Calculated properties

## HfSiO4 [I41/amd], C substituting for O, 1 in 24
GW (G0W0 from r2SCAN) results
calculated E_gap (HOMO-LUMO): 3.352 eV

## ordered Ta0.75Nb0.25Co3 [No. 187], neutral Ta monovacancy (site 1 of 2), 48 atoms per supercell, pure elements as reference
DFT (PBEsol) results
remark: doubtful: the cells may be in different spin or electronic states, so their differences needn't come from the stated change
formation enthalpy: 5.28 eV

## As3 Bi1 Ga4 [No. 215]
HSEsol results
volume per atom: 24.2 Å³/atom

## ZnMoO4 [P2/c], Fe substituting for Zn, 1 in 4
DFT (r2SCAN) results
total spin moment per cell: 4 μB
largest local magnetic moment (spin contribution): 3.577 μB

## Al2 C3 Hf2 Ti3 [No. 166], Sc incorporated on the Ti sublattice (3-fold site), on 1 of 12 sublattice sites
DFT (PBEsol) results
mean density of states in a window of roughly ±0.4 eV centred on EF: 0.354 states/eV per atom

## In4SSe2Te3 [Cm], Sb substituting for Te (site 1 of 3), 1 in 9
rVV10 results
cell length a: 7.249 Å
b-axis lattice constant: 4.077 Å
c-axis lattice parameter: 19.99 Å
average distance from the dopant site to its 6 nearest neighbors: 3.142 Å
relative change in volume per atom: -2.142 %

## Bi1 Sc1 Se1 [No. 129]
hybrid DFT (HSE06) results
calculated Eg: 0.00 eV

## rock-salt InAs [Fm-3m], (110) surface, 12.0 Å film
hybrid DFT (HSE06) results
calculated Eg: 0.00 eV
expt.: bulk InAs (zinc blende, F-43m): band gap 0.36 eV

## SrCaGaSi [Amm2]
r2SCAN+SOC results
mean density of states in a window of roughly ±0.4 eV centred on EF: 0.355 states/eV per atom

## Co1 Ga5 U1 [No. 123], neutral Co self-interstitial, 28 atoms per supercell, pure elements as reference
rVV10 results
remark: doubtful
formation enthalpy: 0.75 eV

## Ca1 Pt2 Y1 [No. 123], neutral Ca monovacancy, calculated in a cell of 32 atoms
BEEF-vdW results
mean density of states in a window of roughly ±0.4 eV centred on EF: 0.397 states/eV per atom

## LaFI2, Y substituting for La in a sheet, 1 in 9
DFT (PBEsol) results
E_vac − E_VBM: 6.38 eV

## alpha-Ta2C [No. 164], Ga incorporated on the Ta sublattice, on 1 of 18 sublattice sites
DFT (r2SCAN) results
mean density of states in a window of roughly ±0.4 eV centred on EF: 0.259 states/eV per atom

## Ag1 Ba2 Ga4 Ge3 [No. 21], Tl incorporated on the Ga sublattice (site 1 of 3), on 1 of 12 sublattice sites
DFT (PBEsol) results
mean density of states in a window of roughly ±0.4 eV centred on EF: 0.363 states/eV per atom

## Al3 Ni2 Ru1 [No. 164], neutral Al monovacancy (next to 5 Ni and 3 Ru), calculated in a cell of 36 atoms
DFT (PBEsol) results
mean density of states in a window of roughly ±0.4 eV centred on EF: 0.493 states/eV per atom

## Ga2 Te5, 2D sheet
r2SCAN+D4 results
E_vac − E_VBM: 5.18 eV

## Au2 Ba1 Ga1 Si1 [No. 129], (100)-oriented surface, 9.1 Å thick
MS-PBEl results
remark: doubtful: it includes the strain energy of another functional's geometry
E_surf: 0.73 J m⁻²

## H1 Hf1 I1 Te1 [No. 160], 2D sheet, 1L nanosheet
HISS+SOC results
calculated Eg: 2.37 eV

## CaPbCu2As2F2 [Imma]
MS-PBEl results
remark: doubtful: it includes the strain energy of another functional's geometry
enthalpy of mixing ΔH_mix from the P4/nmm end members CaCuAsF and PbCuAsF: -9.188 meV atom⁻¹

## Mg2 Pd3 Sn1 [No. 12]
DFT (r2SCAN) results
cell length a: 7.852 Å
b-axis lattice constant: 4.532 Å
c-axis lattice parameter: 5.526 Å
D_calc: 8.218 g/cm³
mean nearest-neighbor separation: 2.740 Å
average nearest-neighbor distance around Sn (CN = 8): 2.774 Å

## Br6 Cs1 Mn1 Sc1 [No. 149], (11-20)-oriented surface, 10.2 Å thick
HISS results
EA: 2.89 eV

## K4HClBr2 [P2/m]
hybrid DFT (HSE06) results
cell length a: 7.823 Å
b-axis lattice constant: 4.518 Å
c-axis lattice parameter: 7.850 Å
D_calc: 2.237 g/cm³
mean nearest-neighbor separation: 3.134 Å
average nearest-neighbor distance around K (CN = 6): 3.201 Å

## perovskite YTiO3 [No. 62], W incorporated on the Ti sublattice, on 1 of 8 sublattice sites
DFT (r2SCAN) results
total spin moment per cell: 10 μB

## C4 Ca1 Cd1 N4 S4 [No. 5]
PET-MAD-S 1.6 (machine-learned potential) results
formation energy from the elements: -0.27 eV/atom

## Se4 Sn1 V1, S incorporated on the Se sublattice (next to 2 Sn and 1 V) in a sheet, S doping level: 12.5%
DFT (r2SCAN) results
vacuum work function: 5.86 eV

## ordered Sn0.5Ge0.5Te [No. 8], (010)-oriented surface, 6.4 Å thick
DFT (r2SCAN) results
EA: 4.22 eV

## ordered Hf0.5Zr2.5Ru2 [No. 123]
PET-OMAD-S (machine-learned potential) results
C44: 57.23 GPa
isotropic Poisson ratio (VRH): 0.310

## HfSn3S2Se6 [P2/m], Cl substituting for S, 1 in 4
HSE06+D3(BJ) results
calculated E_gap (HOMO-LUMO): 0.000 eV

## ordered Ba0.5Ca0.5RuO4 [No. 2], N incorporated on the O sublattice (4-fold site), on 1 of 24 sublattice sites
r2SCAN+D3(BJ) results
remark: doubtful: it includes the strain energy of another functional's geometry
energy of substitution: 2.90 eV

## As1 Ga2 N1 [No. 160], (11-20)-oriented surface, 3.6 Å thick
DFT (PBEsol) results
E_vac − E_VBM: 5.48 eV

## TiAl3-type VPt3, Zr incorporated on the Pt sublattice (site 2 of 2), on 1 of 27 sublattice sites
HISS results
mean density of states in a window of roughly ±0.4 eV centred on EF: 0.437 states/eV per atom
electron spin polarization in an energy window around EF: 24.67 %
total spin moment per cell: 14.65 μB
largest local magnetic moment (spin contribution): 2.060 μB

## Ta3VN4 [P-6m2], neutral Ta vacancy (site 2 of 2), 32-atom cell
r2SCAN+D3(BJ)-ATM results
remark: doubtful
total spin moment per cell: 0.188 μB
largest local magnetic moment (spin contribution): 0.036 μB